First-principles data

crystal & symmetry & system & theory & remark & surface energy σ [J/m²] \\
\hline
orthorhombic mercuric selenide & Pmmn & (100) facet, 6.5 Å thick layer & LDA & doubtful: it includes the strain energy of another functional's geometry & 0.3 \\
SrPd4Si2 & P42/mnm & (001) surface, 9.4 Å film & r²SCAN+SOC & doubtful: it includes the strain energy of another functional's geometry & 1.4 \\
tetragonal Ga$_{3}$Co$_{2}$Mn & P4/mmm & (110) facet, 3.9 Å thick layer & r2SCAN & doubtful & 1.3 \\
tetragonal LaCaS$_{2}$ & P4/mmm & (110) facet, 8.6 Å thick layer & SevenNet-l3i5 (machine-learned potential) & - & 0.4 \\
monoclinic nickel metasilicate & C2/c & (001) facet, 4.9 Å thick layer & PBEsol+SOC & doubtful: it includes the strain energy of another functional's geometry & 1.2 \\
monoclinic lanthanum dititanate & C2/m & (110) facet, 11.6 Å thick layer & PBEsol & - & 0.8 \\
MoMnAs & F-43m & (110) surface, 5.9 Å film & PBEsol+SOC & doubtful: it includes the strain energy of another functional's geometry & 2.6 \\
Ga2AlNAs2 & Cm & (010) surface, 7.5 Å film & HISS & doubtful: it includes the strain energy of another functional's geometry & 0.6 \\
triclinic Mo$_{9}$Ta$_{2}$ & P$\bar{1}$ & (001) facet, 13.6 Å thick layer & r2SCAN & - & 3.6 \\
ScAlN2 & P4/nmm & (100) surface, 12.3 Å film & optB88-vdW & doubtful: it includes the strain energy of another functional's geometry & 2.7 \\
half-Heusler PtLuSb & - & (110) facet, 9.1 Å thick layer & HISS & doubtful: it includes the strain energy of another functional's geometry & 1.4 \\
tetragonal CoMgB & P4/nmm & (100) facet, 10.5 Å thick layer & HSE06 & doubtful: it includes the strain energy of another functional's geometry & 2.1 \\